Task: estimate the optB88-vdW result for the (10-10) Ca<sub>3</sub>PdIn<sub>3</sub>Ge<sub>2</sub> surface (P-62m) (d<sub>slab</sub> = 12.6 Å).
Answer: work function 3.26 eV